rhombohedral Zr2Ta3Fe (#166) by r²SCAN → V/N 18.6 Å³/atom
D024 TiPt3 (#194), point defect Lu_Ti (site 2 of 2), 1 in every 8 substituted by AM05 (remark: doubtful: it includes the strain energy of another functional's geometry) → substitutional energy -0.60 eV
triclinic Al3Ga2NP4 (#1) by PBEsol → Al5NP4–Ga5NP4 mixing energy (I-4 endmembers as reference) -20.15 meV per atom
orthorhombic Ga5AlP6 (#25), point defect V_P^{×} (site 3 of 4), vs. pure elements, 24 atoms/cell by HSE06 (remark: doubtful: it includes the strain energy of another functional's geometry) → formation enthalpy 3.88 eV
tetragonal HfPd5In4 (#123), (110) surface plane, film thickness 7.0 Å by HISS → WF 4.46 eV
tetragonal nickel(II) aluminate (NiAl2O4) (#141), point defect Zr_Ni, 1 in every 4 substituted by r²SCAN (remark: doubtful: the cells may be in different spin or electronic states, so their differences needn't come from the stated change) → substitutional energy -4.26 eV
orthorhombic BaSrZnP2 (#36), (010) surface plane, film thickness 8.3 Å by r²SCAN → electron affinity χ 1.27 eV
Fe7PdB4 (Amm2), far pair by SevenNet-0 (machine-learned potential) → energy change ΔE on forming the pair from isolated defects -0.289 eV